Formula & Space group & System & Theory & Strain energy [meV/atom] & avg. in-plane stress (+ = tension) [GPa] \\
\hline
T1-phase NaNbO3 & Cmcm & -1.5% biaxial strain in the (001) plane & GGA-PBEsol & 5.006 & -4.253 \\
In$_{2}$GeSiO$_{7}$ & Cm, no. 8 & +3.6% biaxial strain in the (001) plane, other dimensions held & SevenNet-l3i5 (machine-learned potential) & 28.35 & 9.107 \\